With PBEsol ΔSCF on r2SCAN+rVV10 geometries, we obtain for a surface Hf atom (bonded to 6 O, and to O of the adsorbate; 1.1 Å below the adsorbate-free surface's top heavy atom) beside adsorbed atomic O on hydroxylated m-HfO2(001) slab with 7.6 bridge-bonded OH per nm² of surface (surface coverage 0.95 nm⁻²) (remark: its lab check passed, but had no case like this; less sure for a transition metal in a compound) a ΔEB(Hf 4f7/2) relative to the substrate line of 0.12 eV.